{"compound": "RbKH2Cl4", "space_group": "I422, No. 97", "method": "DD-r2SCANH", "calculated band gap [eV]": 8.9}
{"compound": "ordered Cs0.5Na0.5S", "space_group": "Imm2, No. 44", "method": "r2SCAN meta-GGA", "calculated E_g^dir [eV]": 2.068}
{"compound": "Be2Hg2ZnS5", "space_group": "I-4m2, No. 119", "system": "-3.6% [110] uniaxial strain", "method": "DFT-LDA", "strain energy [meV/atom]": 4.411, "stress along the uniaxial loading direction (positive for tension) [GPa]": -1.974}
{"compound": "ScNi4Cd", "space_group": "F-43m, No. 216", "system": "in the unit cell of ScNi4Zn", "method": "r2SCAN meta-GGA", "N(E) within ~0.2 eV of E_F [states/eV per atom]": 0.596, "direction-averaged Drude plasma frequency [eV]": 4.012, "(ρλ)_avg over directions [10⁻¹⁶ Ω m²]": 11.76}
{"compound": "D022 VNi3", "system": "biaxial ε_∥ = -0.75%, (001) plane", "method": "HSE06 hybrid DFT", "calculated band gap [eV]": 0.0}
{"compound": "Mg2Cd3O5", "space_group": "I4/mmm", "method": "mBEEF", "remark": "doubtful: it includes the strain energy of another functional's geometry", "formation energy [eV atom⁻¹]": -1.8}
{"compound": "Fr2MoOI5", "space_group": "I4mm, No. 107", "method": "HSE06 hybrid DFT", "remark": "not the ground state", "largest on-site spin moment [μ_B]": 0.472}
{"compound": "InGa2AlO6", "space_group": "R-3", "method": "r2SCAN meta-GGA", "lowest optical phonon frequency at Γ (imaginary shown as negative) [1/cm]": 116.1, "average κ_L at 300 K [W/mK]": 7.504, "κ_L (⊥ c, 300 K) [W/mK]": 7.803, "average lattice thermal conductivity of the isotopically pure crystal at 300 K [W/mK]": 7.518}